Relaxed structures from a DFT study of Cd on Al's site at the Al core of the 90° Shockley partial in AlSb (F-43m)

They can include metastable forms and reference structures, such as a clean host or a free molecule. Learned potentials proposed many of the starting structures, and made any amorphous part.

The defect in the dipole's cell (Al287CdSb288, charge +1), relaxed in r2SCAN:
576
Lattice="21.3824 -21.4636 0.0156 23.9224 21.4636 -0.0279 0 0 17.4789" pbc="T T T"
Sb 22.265 -18.334 0.018
Al 24.759 -17.422 0.038
Sb 17.074 -14.753 0.017
Sb 24.639 -14.747 0.015
Al 19.602 -13.854 0.019
Al 27.117 -13.791 0.012
Sb 11.964 -11.18 0.029
Sb 19.567 -11.174 0.009
Al 22.092 -10.277 0.006
Al 32.139 -6.739 0.017
Al 9.472 -6.555 0.039
Sb 32.199 -4.063 0.016
Al 4.225 -3.107 0.026
Al 1.306 0.467 -0.001
Sb 38.589 3.086 0.017
Al 41.116 4.033 -0.002
Al 10.661 4.282 0
Sb 18.158 6.671 -0.009
Sb 25.686 6.73 -0.006
Sb 33.323 6.653 0.037
Al 20.665 7.583 -0.011
Al 28.227 7.626 0.004
Al 35.87 7.574 0.007
Sb 13.224 10.283 -0.012
Sb 20.718 10.259 -0.001
Sb 28.293 10.316 0.003
Al 15.729 11.135 0.025
Al 23.224 11.181 -0.006
Al 30.832 11.228 0.02
Sb 23.206 13.862 -0.007
Sb 30.857 13.935 0.011
Al 18.198 14.676 -0.011
Al 25.72 14.769 -0.006
Sb 25.625 17.45 -0.013
Al 20.564 18.315 -0.016
Sb 9.509 -3.823 0.067
Sb 3.898 -0.429 0.057
Sb 8.24 3.258 0.081
Al 33.296 3.95 0.089
Sb 15.705 13.792 0.071
Al 34.723 -3.274 0.213
Al 8.983 0.718 0.576
Sb 35.255 -0.664 0.736
Al 11.367 0.663 1.684
Sb 37.901 -0.664 1.935
Sb 13.408 -4.022 2.15
Sb 31.338 -0.491 2.123
Sb 23.889 -0.439 2.145
Al 26.453 0.476 2.093
Al 42.829 0.473 2.144
Sb 11.857 3.265 2.117
Al 14.356 4.075 2.139
Sb 23.983 21.009 2.15
Sb 18.495 -18.328 2.197
Al 21.006 -17.422 2.206
Sb 20.877 -14.75 2.198
Sb 28.335 -14.648 2.209
Al 15.758 -13.9 2.202
Al 23.386 -13.848 2.199
Sb 15.757 -11.2 2.194
Sb 23.346 -11.174 2.188
Sb 30.816 -11.112 2.184
Al 18.295 -10.289 2.195
Al 25.85 -10.26 2.19
Al 33.349 -10.337 2.183
Al 10.697 -10.24 2.216
Sb 33.344 -7.692 2.185
Sb 18.341 -7.6 2.191
Sb 25.883 -7.589 2.18
Sb 10.727 -7.527 2.218
Al 13.302 -6.694 2.17
Al 20.881 -6.704 2.183
Al 28.393 -6.7 2.177
Sb 5.535 -3.984 2.215
Sb 21.013 -4.022 2.179
Sb 28.494 -4.025 2.171
Al 38.272 -3.306 2.189
Al 31.008 -3.166 2.196
Al 15.992 -3.127 2.165
Al 23.553 -3.108 2.169
Sb 16.392 -0.47 2.164
Al 18.927 0.432 2.164
Sb 4.575 3.132 2.225
Sb 19.244 3.099 2.159
Sb 26.818 3.139 2.159
Al 37.183 3.891 2.198
Al 21.764 4.019 2.163
Al 29.401 4.007 2.173
Al 6.999 4.17 2.222
Sb 37.134 6.609 2.183
Sb 14.43 6.734 2.163
Sb 21.906 6.694 2.174
Sb 29.497 6.696 2.181
Al 16.939 7.582 2.175
Al 24.423 7.614 2.176
Al 32.055 7.566 2.229
Al 9.442 7.714 2.163
Sb 16.97 10.244 2.199
Sb 24.483 10.293 2.18
Sb 32.093 10.276 2.203
Al 19.467 11.149 2.183
Al 27.007 11.199 2.183
Sb 19.44 13.821 2.185
Sb 26.999 13.881 2.181
Al 21.932 14.739 2.177
Al 29.526 14.796 2.188
Sb 21.823 17.415 2.167
Al 24.314 18.332 2.166
Al 35.841 -6.851 2.298
Al 8.058 -3.003 2.254
Al 5.02 0.472 2.319
Sb 34.531 3.04 2.323
Sb 35.805 -4.201 2.425
Sb 7.558 -0.368 2.531
Al 33.789 0.461 2.655
Sb 12.535 -0.386 3.95
Al 38.923 0.453 4.235
Al 12.116 -3.015 4.283
Sb 41.515 -0.464 4.271
Sb 27.574 -0.44 4.319
Al 15.087 0.442 4.297
Al 30.085 0.469 4.251
Sb 15.515 3.102 4.313
Sb 23.008 3.123 4.344
Al 18.025 3.997 4.345
Al 25.552 4.036 4.343
Al 41.111 4.021 4.348
Al 10.677 4.196 4.317
Sb 10.692 6.838 4.323
Al 13.209 7.634 4.347
Al 20.562 18.331 4.345
Sb 22.235 -18.336 4.403
Al 24.724 -17.416 4.416
Sb 17.072 -14.767 4.38
Sb 24.616 -14.748 4.395
Al 19.6 -13.865 4.381
Al 27.101 -13.817 4.407
Sb 11.963 -11.197 4.393
Sb 19.571 -11.186 4.373
Sb 27.066 -11.159 4.384
Al 14.502 -10.276 4.385
Al 22.094 -10.284 4.373
Al 29.567 -10.281 4.373
Sb 14.54 -7.579 4.38
Sb 22.135 -7.606 4.362
Sb 29.573 -7.635 4.368
Al 32.1 -6.878 4.37
Al 17.09 -6.681 4.38
Al 24.652 -6.693 4.363
Al 9.45 -6.56 4.4
Sb 32.098 -4.244 4.357
Sb 39.497 -4.105 4.402
Sb 17.197 -3.993 4.394
Sb 24.777 -4.017 4.352
Sb 9.463 -3.829 4.413
Al 4.158 -3.133 4.386
Al 19.771 -3.118 4.368
Al 27.296 -3.112 4.351
Sb 3.719 -0.472 4.429
Sb 20.085 -0.449 4.391
Al 1.215 0.46 4.387
Al 22.657 0.458 4.351
Sb 30.652 3.101 4.386
Sb 38.566 3.109 4.363
Sb 8.202 3.287 4.395
Sb 33.316 6.639 4.442
Sb 18.148 6.671 4.361
Sb 25.686 6.716 4.355
Al 20.657 7.575 4.357
Al 28.226 7.614 4.361
Al 35.869 7.555 4.377
Sb 20.708 10.248 4.363
Sb 13.212 10.286 4.361
Sb 28.286 10.303 4.364
Al 15.73 11.105 4.391
Al 23.212 11.166 4.364
Al 30.824 11.216 4.379
Sb 15.721 13.755 4.439
Sb 23.185 13.842 4.362
Sb 30.838 13.921 4.37
Al 18.195 14.688 4.38
Al 25.694 14.742 4.361
Sb 25.576 17.416 4.354
Al 33.282 3.934 4.509
Al 34.521 -3.297 4.602
Al 8.725 0.687 4.765
Sb 34.014 -0.676 5.139
Al 11.075 0.665 5.868
Sb 31.354 -0.659 6.301
Sb 11.869 3.18 6.449
Sb 18.363 -7.603 6.548
Al 20.898 -6.705 6.548
Al 13.258 -6.614 6.548
Sb 28.447 -4.071 6.545
Sb 21.032 -4.029 6.539
Sb 13.302 -3.9 6.536
Al 30.964 -3.289 6.53
Al 23.567 -3.11 6.54
Sb 37.923 -0.51 6.478
Sb 23.886 -0.442 6.534
Al 26.421 0.491 6.522
Al 42.763 0.453 6.483
Sb 19.242 3.099 6.53
Sb 26.792 3.15 6.541
Al 14.365 4.044 6.507
Al 21.767 4.01 6.529
Al 29.361 4.034 6.544
Sb 14.421 6.709 6.522
Sb 21.902 6.688 6.54
Al 16.93 7.575 6.549
Al 24.422 7.597 6.541
Al 9.457 7.672 6.518
Sb 24.473 10.275 6.547
Al 19.466 11.13 6.549
Al 26.995 11.17 6.55
Sb 26.967 13.849 6.547
Al 21.927 14.739 6.546
Al 29.49 14.746 6.548
Sb 21.811 17.418 6.537
Al 24.301 18.33 6.54
Sb 23.93 21.003 6.538
Sb 18.455 -18.344 6.571
Al 20.971 -17.434 6.583
Sb 20.856 -14.761 6.575
Sb 28.348 -14.692 6.593
Al 15.805 -13.866 6.572
Al 23.366 -13.858 6.578
Sb 15.785 -11.184 6.561
Sb 23.332 -11.184 6.564
Sb 30.823 -11.14 6.55
Al 10.696 -10.253 6.576
Al 18.317 -10.284 6.559
Al 25.834 -10.269 6.566
Al 33.344 -10.324 6.563
Sb 33.342 -7.672 6.576
Sb 25.864 -7.604 6.554
Sb 10.71 -7.541 6.574
Al 35.85 -6.846 6.633
Al 28.373 -6.731 6.553
Sb 5.463 -4.041 6.566
Al 38.238 -3.193 6.567
Al 7.969 -3.073 6.578
Al 15.911 -3.048 6.572
Sb 16.123 -0.366 6.647
Al 18.758 0.447 6.558
Al 4.849 0.459 6.635
Sb 4.579 3.135 6.583
Al 37.28 4.01 6.585
Al 7.037 4.112 6.599
Sb 29.48 6.714 6.555
Sb 37.193 6.693 6.56
Al 32.034 7.59 6.598
Sb 16.963 10.237 6.576
Sb 32.082 10.287 6.57
Sb 19.445 13.795 6.551
Sb 35.82 -4.193 6.714
Sb 7.317 -0.462 6.716
Sb 34.738 3.085 6.7
Al 35.485 0.502 7.02
Sb 11.088 -0.461 8.321
Al 11.799 -3.054 8.634
Sb 27.756 -0.436 8.635
Al 39.165 0.443 8.622
Al 30.351 0.467 8.6
Al 10.733 4.144 8.639
Sb 19.572 -11.185 8.747
Sb 27.088 -11.138 8.75
Al 14.502 -10.279 8.736
Al 22.093 -10.282 8.749
Al 29.595 -10.249 8.731
Sb 14.546 -7.583 8.703
Sb 22.139 -7.604 8.735
Sb 29.622 -7.586 8.737
Al 17.098 -6.698 8.724
Al 24.655 -6.687 8.737
Sb 39.492 -4.13 8.727
Sb 17.219 -4.017 8.704
Sb 24.791 -4.009 8.724
Al 19.782 -3.126 8.716
Al 27.313 -3.095 8.724
Sb 20.087 -0.458 8.695
Sb 41.674 -0.471 8.72
Al 22.635 0.462 8.697
Sb 8.299 3.137 8.737
Sb 22.995 3.125 8.723
Sb 30.686 3.123 8.703
Sb 15.615 3.259 8.712
Al 25.538 4.039 8.727
Al 41.113 4.023 8.747
Al 18.108 4.079 8.719
Sb 18.19 6.733 8.734
Sb 25.671 6.713 8.733
Sb 10.7 6.791 8.684
Al 13.213 7.617 8.706
Al 20.692 7.613 8.729
Al 28.211 7.597 8.743
Al 35.87 7.569 8.744
Sb 13.215 10.266 8.719
Sb 20.724 10.28 8.74
Sb 28.26 10.278 8.742
Al 23.227 11.183 8.733
Sb 30.772 13.85 8.741
Sb 23.191 13.858 8.734
Al 18.196 14.672 8.73
Al 25.701 14.752 8.734
Sb 25.584 17.428 8.73
Al 20.566 18.311 8.732
Sb 22.239 -18.34 8.769
Al 24.731 -17.422 8.773
Sb 17.076 -14.766 8.762
Sb 24.626 -14.748 8.763
Al 19.601 -13.863 8.763
Al 27.11 -13.802 8.761
Sb 11.961 -11.186 8.765
Al 9.374 -6.695 8.762
Al 32.141 -6.745 8.754
Sb 32.202 -4.067 8.754
Sb 9.284 -4.014 8.759
Al 4.172 -3.133 8.763
Al 1.205 0.452 8.787
Al 8.632 0.455 8.806
Sb 38.585 3.081 8.762
Al 33.297 3.948 8.827
Sb 33.322 6.651 8.776
Al 15.722 11.124 8.761
Al 30.795 11.165 8.758
Sb 15.702 13.783 8.81
Sb 3.745 -0.468 8.856
Al 34.725 -3.276 8.951
Al 15.051 0.668 8.961
Sb 35.254 -0.665 9.475
Al 12.692 0.707 10.061
Sb 37.896 -0.668 10.682
Sb 13.328 -3.917 10.758
Al 26.47 0.478 10.819
Sb 11.941 3.207 10.788
Sb 20.876 -14.753 10.947
Sb 28.363 -14.713 10.926
Al 15.755 -13.907 10.939
Al 23.384 -13.851 10.947
Sb 15.758 -11.209 10.922
Sb 23.346 -11.177 10.932
Sb 30.823 -11.145 10.906
Al 18.297 -10.3 10.926
Al 25.849 -10.258 10.932
Al 33.349 -10.347 10.917
Sb 33.342 -7.7 10.922
Sb 18.35 -7.615 10.909
Sb 25.884 -7.587 10.921
Sb 10.718 -7.537 10.94
Al 20.887 -6.711 10.913
Al 28.393 -6.696 10.916
Al 13.273 -6.625 10.855
Sb 21.029 -4.032 10.897
Sb 28.495 -4.022 10.911
Al 38.27 -3.31 10.932
Al 31.009 -3.167 10.933
Al 15.964 -3.087 10.872
Al 23.564 -3.107 10.9
Sb 31.336 -0.491 10.859
Sb 16.445 -0.447 10.937
Sb 23.915 -0.441 10.853
Al 18.967 0.443 10.929
Al 42.83 0.471 10.929
Sb 4.607 3.126 10.938
Sb 19.255 3.114 10.915
Sb 26.821 3.141 10.898
Al 37.179 3.891 10.941
Al 21.773 4.024 10.916
Al 29.403 4.007 10.914
Al 7.063 4.089 10.882
Al 14.387 4.173 10.872
Sb 37.13 6.609 10.925
Sb 21.91 6.699 10.916
Sb 29.496 6.694 10.922
Sb 14.447 6.81 10.913
Al 16.963 7.616 10.922
Al 24.426 7.613 10.92
Al 9.463 7.672 10.859
Sb 16.979 10.27 10.942
Sb 24.478 10.291 10.922
Sb 32.09 10.269 10.944
Al 19.477 11.164 10.927
Al 27.001 11.188 10.926
Sb 19.445 13.832 10.93
Sb 26.981 13.869 10.924
Al 21.939 14.745 10.925
Al 29.507 14.765 10.931
Sb 21.828 17.419 10.919
Al 24.321 18.333 10.926
Sb 18.495 -18.332 10.951
Al 21.007 -17.425 10.959
Al 10.698 -10.249 10.954
Al 35.839 -6.857 11.037
Sb 5.491 -4.016 10.957
Al 8.026 -3.124 10.991
Al 5.036 0.468 11.006
Al 32.055 7.562 10.971
Sb 23.986 21.008 10.976
Sb 7.624 -0.448 11.093
Sb 34.528 3.04 11.064
Sb 35.803 -4.206 11.166
Al 33.785 0.461 11.392
Sb 12.475 -0.398 12.564
Al 12.146 -3.034 12.986
Sb 41.502 -0.464 13.033
Al 15.08 0.438 13.049
Al 30.085 0.47 12.989
Al 38.913 0.455 12.981
Al 10.782 4.171 12.999
Sb 10.707 6.819 13.029
Sb 22.276 -18.336 13.143
Al 24.769 -17.426 13.146
Sb 17.07 -14.764 13.121
Sb 24.635 -14.756 13.132
Al 19.598 -13.863 13.123
Al 27.124 -13.839 13.119
Sb 11.961 -11.191 13.136
Sb 19.569 -11.185 13.112
Sb 27.077 -11.176 13.111
Al 14.499 -10.268 13.096
Al 22.092 -10.284 13.112
Al 29.576 -10.292 13.093
Sb 14.537 -7.569 13.052
Sb 22.134 -7.606 13.1
Sb 29.575 -7.643 13.1
Al 32.1 -6.881 13.107
Al 17.097 -6.703 13.089
Al 24.65 -6.69 13.101
Al 9.464 -6.581 13.134
Sb 32.095 -4.246 13.096
Sb 39.498 -4.103 13.146
Sb 17.219 -4.024 13.06
Sb 24.777 -4.014 13.089
Sb 9.499 -3.854 13.137
Al 19.793 -3.13 13.079
Al 27.297 -3.109 13.091
Sb 20.209 -0.472 13.085
Sb 27.574 -0.438 13.056
Al 22.741 0.461 13.075
Sb 15.481 3.116 13.059
Sb 23.025 3.131 13.091
Sb 30.653 3.102 13.127
Sb 38.564 3.112 13.106
Sb 8.284 3.299 13.115
Al 18.005 3.998 13.09
Al 25.564 4.044 13.087
Al 41.11 4.024 13.093
Sb 18.153 6.676 13.106
Sb 25.693 6.724 13.099
Al 20.663 7.582 13.099
Al 28.232 7.62 13.104
Al 35.868 7.56 13.119
Al 13.214 7.657 13.098
Sb 13.209 10.303 13.108
Sb 20.717 10.257 13.105
Sb 28.291 10.31 13.107
Al 15.733 11.112 13.136
Al 23.223 11.178 13.109
Al 30.829 11.219 13.121
Sb 23.203 13.857 13.109
Sb 30.846 13.925 13.111
Al 18.196 14.692 13.124
Al 25.716 14.762 13.113
Sb 25.618 17.441 13.11
Al 20.563 18.333 13.093
Al 4.214 -3.118 13.158
Sb 3.919 -0.436 13.24
Al 1.342 0.47 13.163
Sb 33.316 6.642 13.185
Sb 15.721 13.76 13.182
Al 34.517 -3.298 13.342
Al 8.577 0.695 13.28
Al 33.281 3.936 13.25
Sb 34.006 -0.677 13.879
Sb 31.345 -0.661 15.042
Cd 11.652 0.668 14.984
Al 13.297 -6.66 15.25
Sb 13.391 -3.972 15.202
Sb 16.384 -0.455 15.208
Sb 37.905 -0.51 15.216
Al 18.934 0.439 15.23
Al 42.793 0.464 15.215
Al 9.48 7.68 15.235
Sb 18.474 -18.334 15.307
Al 20.994 -17.429 15.317
Sb 20.864 -14.756 15.312
Sb 28.373 -14.679 15.314
Al 15.8 -13.853 15.306
Al 23.377 -13.858 15.312
Sb 15.777 -11.169 15.286
Sb 23.334 -11.184 15.301
Sb 30.829 -11.134 15.276
Al 18.314 -10.28 15.295
Al 25.839 -10.273 15.291
Al 33.347 -10.312 15.311
Al 10.701 -10.237 15.324
Sb 33.34 -7.664 15.319
Sb 18.357 -7.602 15.279
Sb 25.862 -7.606 15.288
Sb 10.731 -7.52 15.321
Al 20.894 -6.706 15.284
Al 28.373 -6.737 15.287
Sb 28.443 -4.075 15.284
Sb 5.589 -3.959 15.328
Sb 21.03 -4.03 15.271
Al 30.959 -3.292 15.269
Al 38.233 -3.19 15.306
Al 15.99 -3.114 15.254
Al 23.568 -3.11 15.278
Sb 23.912 -0.444 15.283
Al 26.439 0.493 15.269
Sb 4.637 3.136 15.319
Sb 19.248 3.106 15.264
Sb 26.802 3.154 15.284
Sb 11.807 3.392 15.275
Al 21.773 4.024 15.27
Al 29.368 4.04 15.287
Al 37.277 4.014 15.325
Al 7.077 4.132 15.349
Al 14.342 4.081 15.255
Sb 14.436 6.741 15.274
Sb 21.913 6.701 15.282
Sb 29.486 6.722 15.297
Sb 37.191 6.698 15.301
Al 16.942 7.591 15.293
Al 24.434 7.617 15.284
Al 32.039 7.601 15.341
Sb 16.973 10.25 15.32
Sb 24.494 10.298 15.29
Sb 32.09 10.301 15.313
Al 19.475 11.139 15.291
Al 27.021 11.206 15.294
Sb 19.456 13.804 15.293
Sb 27.02 13.895 15.293
Al 21.938 14.749 15.288
Al 29.554 14.81 15.301
Sb 21.829 17.428 15.278
Al 24.323 18.341 15.285
Sb 23.977 21.015 15.267
Al 35.849 -6.842 15.375
Al 8.145 -3.023 15.351
Al 5.223 0.504 15.404
Sb 34.736 3.088 15.44
Sb 35.816 -4.191 15.454
Sb 7.933 -0.326 15.646
Al 35.473 0.504 15.76
Sb 12.736 -0.49 17.238
Al 39.16 0.447 17.346
Al 30.348 0.466 17.346
Sb 14.551 -7.591 17.448
Sb 17.232 -4.028 17.449
Al 12.185 -3.082 17.433
Sb 20.122 -0.465 17.441
Sb 41.667 -0.469 17.429
Sb 27.752 -0.439 17.389
Al 15.234 0.427 17.421
Al 22.658 0.463 17.445
Sb 15.511 3.107 17.432
Sb 30.687 3.122 17.444
Sb 27.09 -11.13 17.478
Al 14.508 -10.28 17.477
Al 29.599 -10.252 17.466
Sb 22.131 -7.598 17.477
Sb 29.623 -7.588 17.473
Al 17.103 -6.707 17.467
Al 24.651 -6.689 17.475
Sb 39.492 -4.126 17.462
Sb 24.782 -4.01 17.468
Al 19.793 -3.131 17.457
Al 27.307 -3.099 17.465
Sb 23.005 3.129 17.459
Al 18.025 3.996 17.452
Al 25.547 4.052 17.465
Sb 10.689 6.903 17.454
Al 13.223 7.638 17.459
